First-principles data

## atomic O overlayer on PtSi(011) with Si termination, b < a < c convention, O loading 5.1 atoms/nm²
rev-vdW-DF2 results
remark: this method missed its lab check on pure metals; the layer reconstructs the surface, and other reconstructions may be lower
average adsorption energy per O atom relative to H$_2$O(g) − H$_2$(g), negative if exothermic: -1.03 eV